* amorphous Al2O3 with 7.2 OH groups/nm², C atom (bonded to H and 2 C; one of 3 alike) of intact adsorbed pyridine, 0.90 nm⁻² coverage: r²SCAN ΔSCF on r²SCAN+rVV10 geometries (remark: one small patch, and a learned potential made the glass; the surface is metastable, as it has a lower form) binding energy Eb of the carbon 1s level with respect to the vacuum level of the surface without adsorbates (calibrated to one measured line) 291.02 eV
* NH2/NH-terminated β-Si3N4(0001) with 6.0 NH2 nm⁻² and 6.0 NH nm⁻², C atom (in C4H12NSi; bonded to 3 H and C; one of 3 alike) of the adsorbed product of the step N-H* + SiH2(NHtBu)2 → N-SiH2(NHtBu)* + tBuNH2, 0.67 nm⁻² coverage: PBEsol ΔSCF on r²SCAN+rVV10 geometries (remark: its lab check passed, but had no case like this; the product may have lower forms) binding energy Eb of the carbon 1s level with respect to the vacuum level of the surface without adsorbates (calibrated to one measured line) 289.31 eV
* (101) surface of α-cristobalite SiO2 with a single-silanol density of 4.9 nm⁻², C atom (in C4H11OSi; bonded to 3 H and C) of the adsorbed product of the step O-H* + SiMe3(OEt) → O-SiMe2(OEt)* + CH4, 0.61 nm⁻² coverage: r²SCAN ΔSCF on r²SCAN+rVV10 geometries (remark: its lab check passed, but had no case like this; the product may have lower forms) binding energy Eb of the carbon 1s level with respect to the vacuum level of the surface without adsorbates (calibrated to one measured line) 290.74 eV
* adsorbate-free cubic-phase TaN(100) with structural distortion, C atom (bonded to 3 H and C; one of 2 alike) of intact adsorbed acetylacetone (enol), 0.65 nm⁻² coverage: r²SCAN ΔSCF on r²SCAN+rVV10 geometries (remark: its lab check passed, but had no case like this; the thin slab distorts; the surface is metastable, as it has a lower form; the slab is probably too thin, so it may be 0.4 eV off; at best metastable, as a reacted form is lower) C 1s BE (vs. EF, one-point calibration to experiment) 285.35 eV
* OH-terminated m-HfO2(-111) (terminal OH: 2.3 nm⁻², bridging OH: 2.3 nm⁻²), C atom (bonded to 3 H and In, and to Hf of the surface) of intact adsorbed InMe3, 0.76 nm⁻² coverage: r²SCAN ΔSCF on r²SCAN+rVV10 geometries (remark: its lab check passed, but had no case like this) binding energy Eb of the carbon 1s level with respect to the vacuum level of the surface without adsorbates (calibrated to one measured line) 288.44 eV
* pristine Mo(110), C atom (in C8H24N4Ta; bonded to 3 H and N; one of 8 alike) of reacted Ta(NMe2)5 (split into C8H24N4Ta (on Mo) and C2H6N (on Mo)), 0.89 nm⁻² coverage: r²SCAN ΔSCF on r²SCAN+rVV10 geometries (remark: its lab check passed, but had no case like this; other products may be lower; the hole is probably overscreened in this small cell; a charge-transfer final state, so the main line may lie higher) C 1s BE (vs. EF, one-point calibration to experiment) 286.09 eV
* pristine Ru(0001), C atom (in C8H10ORu; bonded to 3 H and C) of reacted RuCpEt(CO)2 (split into C8H10ORu (on Ru) and CO (on Ru)), 0.99 nm⁻² coverage: PBEsol ΔSCF on r²SCAN+rVV10 geometries (remark: its lab check passed, but had no case like this; other products may be lower) C 1s BE (vs. EF, one-point calibration to experiment) 284.37 eV
* H-terminated Si(100)-(2×1) (one H per dimer atom), C atom (in C5H6F3O2; bonded to 3 H and C) of reacted trifluoroacetylacetone (enol) (turned into C5H6F3O2 (with H from the slab, on Si)), 0.85 nm⁻² coverage: HSE06 ΔSCF on r²SCAN+rVV10 geometries (remark: its lab check passed, but had no case like this; other products may be lower) binding energy Eb of the carbon 1s level with respect to the vacuum level of the surface without adsorbates (calibrated to one measured line) 289.98 eV
* hydroxylated monoclinic ZrO2(-111), with 4.5 bridging OH per nm², C atom (bonded to 3 H and O) of intact adsorbed MeOH, coverage 0.75 per nm²: HSE06 ΔSCF on r²SCAN+rVV10 geometries (remark: its lab check passed, but had no case like this; a bond of the surface opens) binding energy Eb of the carbon 1s level with respect to the vacuum level of the surface without adsorbates (calibrated to one measured line) 291.29 eV
* gaseous dichloro(methyl)aluminium (AlMeCl2), C atom (bonded to 3 H and Al), free molecule: PBEsol ΔSCF on r²SCAN+rVV10 geometries (remark: its lab check passed, but lacked some of these elements) EB(C 1s) (E_vac = 0, calibrated to one experimental line) 290.47 eV, shift in C 1s core ionisation energy relative to carbon attached to 4 H in CH4 gas -0.37 eV
* bare Cu(111), C atom (bonded to 2 H, C and S) of intact adsorbed EtSH, coverage 1.14 per nm²: r²SCAN ΔSCF on r²SCAN+rVV10 geometries (remark: its lab check passed, but had no case like this) C 1s BE (vs. EF, one-point calibration to experiment) 285.44 eV
* gaseous tetramethyltin (SnMe4), C atom (bonded to 3 H and Sn; one of 4 alike), free molecule: PBEsol ΔSCF on r²SCAN+rVV10 geometries EB(C 1s) (E_vac = 0, calibrated to one experimental line) 289.67 eV, shift in C 1s core ionisation energy relative to carbon attached to 4 H in CH4 gas -1.17 eV
* bare, unpassivated (100) MgO, C atom (bonded to 3 H and Si; one of 3 alike) of intact adsorbed SiMe3(NMe2), 0.71 nm⁻² coverage: PBEsol ΔSCF on r²SCAN+rVV10 geometries (remark: its lab check passed, but had no case like this) binding energy Eb of the carbon 1s level with respect to the vacuum level of the surface without adsorbates (calibrated to one measured line) 289.21 eV
* bare, unpassivated (10-10) AlN, C atom (in C3H9Si; bonded to 3 H and Si, and to Al of the surface) of reacted SiMe3Cl (split into C3H9Si (on Al and N) and Cl (on Al)), 1.08 nm⁻² coverage: HSE06 ΔSCF on r²SCAN+rVV10 geometries (remark: its lab check passed, but had no case like this; other products may be lower) binding energy Eb of the carbon 1s level with respect to the vacuum level of the surface without adsorbates (calibrated to one measured line) 289.75 eV
* clean CoSi2(111) with the surface stacking sequence Si/Co/Si, C atom (in CH3; bonded to 3 H, and to Si of the surface) of reacted AlHMe2 (split into CH3Al (on Co and Si), H (on Co and Si) and CH3 (on Si)), 0.91 nm⁻² coverage: RPBE ΔSCF on r²SCAN+rVV10 geometries (remark: its lab check passed, but had no case like this; other products may be lower) C 1s BE (vs. EF, one-point calibration to experiment) 283.31 eV
* pristine W(110), C atom (bonded to 3 H and Si, and to W of the surface) of intact adsorbed SiMe3(NHSiMe3), 0.88 nm⁻² coverage: RPBE ΔSCF on r²SCAN+rVV10 geometries (remark: its lab check passed, but had no case like this; at best metastable, as a reacted form is lower) C 1s BE (vs. EF, one-point calibration to experiment) 283.98 eV
* pristine Al(111), C atom (in C2H6N; bonded to 3 H and N; one of 2 alike) of the adsorbed product of the step SiMe3* → SiMe2* + Me* (earlier: SiMe3(NMe2) dissociates at its bond to NMe2), 0.91 nm⁻² coverage: PBEsol ΔSCF on r²SCAN+rVV10 geometries (remark: its lab check passed, but had no case like this; the product may have lower forms) C 1s BE (vs. EF, one-point calibration to experiment) 285.74 eV
* pristine Rh(111), C atom (bonded to 3 C and Ru; C-C 1.43 to 1.49 Å, C-Ru 2.21 Å) of intact adsorbed Ru(EtCp)2, 1.01 nm⁻² coverage: PBEsol ΔSCF on r²SCAN+rVV10 geometries (remark: its lab check passed, but had no case like this; partly dissociated, with a bond stretched by over 18%) C 1s BE (vs. EF, one-point calibration to experiment) 284.77 eV
* amorphous InGaZnO4 with 6.9 OH groups/nm², C atom (bonded to H and 2 C; one of 3 alike) of intact adsorbed MgCp2, 0.86 nm⁻² coverage: HSE06 ΔSCF on r²SCAN+rVV10 geometries (remark: its lab check passed, but had no case like this; one small patch, and a learned potential made the glass; the surface is metastable, as it has a lower form; partly dissociated, with a bond stretched by over 18%; a bond of the surface opens) binding energy Eb of the carbon 1s level with respect to the vacuum level of the surface without adsorbates (calibrated to one measured line) 288.74 eV
* bare NiSi(010), in the setting Pnma, whose b is the shortest axis, C atom (bonded to 3 H and C; 3.0 Å above the adsorbate-free surface's top heavy atom; one of 2 alike) of intact adsorbed AlEt3, coverage 0.89 per nm²: PBEsol ΔSCF on r²SCAN+rVV10 geometries (remark: its lab check passed, but had no case like this; the thin slab distorts; the surface is metastable, as it has a lower form; at best metastable, as a reacted form is lower) C 1s BE (vs. EF, one-point calibration to experiment) 284.15 eV
* bare C54-TiSi2(001), C atom (bonded to 2 C and N) of intact adsorbed aniline, coverage 0.64 per nm²: PBEsol ΔSCF on r²SCAN+rVV10 geometries (remark: its lab check passed, but had no case like this; the thin slab distorts; the surface is metastable, as it has a lower form; a bond of the surface opens) C 1s BE (vs. EF, one-point calibration to experiment) 285.96 eV
* bare Ir(111), C atom (in C14H17Ru; bonded to H, 2 C and Ru; one of 7 alike) of the adsorbed product of the step Ru(EtCp)2 → C14H17Ru* + H* (Ru(EtCp)2 dissociates at a C-H bond of an ethyl's CH3), coverage 0.98 per nm²: r²SCAN ΔSCF on r²SCAN+rVV10 geometries (remark: its lab check passed, but had no case like this; the product may have lower forms; a charge-transfer final state, so the main line may lie higher) C 1s BE (vs. EF, one-point calibration to experiment) 284.69 eV
* gaseous bis(ethylcyclopentadienyl)magnesium (Mg(EtCp)2), C atom (bonded to H, 2 C and Mg; C-C 1.42 Å, C-Mg 2.32 Å; one of 4 alike), free molecule: PBEsol ΔSCF on r²SCAN+rVV10 geometries (remark: its lab check passed, but lacked some of these elements) EB(C 1s) (E_vac = 0, calibrated to one experimental line) 289.74 eV, shift in C 1s core ionisation energy relative to carbon attached to 4 H in CH4 gas -1.10 eV
* bare, unpassivated (110) RuAl, C atom (in CH3Zn; bonded to 3 H and Zn) of reacted ZnMe2 (split into CH3Zn (on Ru) and CH3 (on Al and Ru)), 1.00 nm⁻² coverage: r²SCAN ΔSCF on r²SCAN+rVV10 geometries (remark: its lab check passed, but had no case like this; other products may be lower) C 1s BE (vs. EF, one-point calibration to experiment) 282.95 eV
* gaseous methoxo(methyl)bis(methylcyclopentadienyl)hafnium (Hf(MeCp)2Me(OMe)), C atom (bonded to H, 2 C and Hf; C-C 1.41 to 1.42 Å, C-Hf 2.53 Å; one of 4 alike), free molecule: RPBE ΔSCF on r²SCAN+rVV10 geometries (remark: its lab check passed, but lacked some of these elements) EB(C 1s) (E_vac = 0, calibrated to one experimental line) 289.71 eV, shift in C 1s core ionisation energy relative to carbon attached to 4 H in CH4 gas -1.13 eV
* bare, unpassivated (110) NiAl, C atom (bonded to O and Cr, and to Ni of the surface; one of 2 alike) of intact adsorbed Cr(CO)6, 1.08 nm⁻² coverage: PBEsol ΔSCF on r²SCAN+rVV10 geometries (remark: its lab check passed, but had no case like this; at best metastable, as a reacted form is lower) C 1s BE (vs. EF, one-point calibration to experiment) 285.63 eV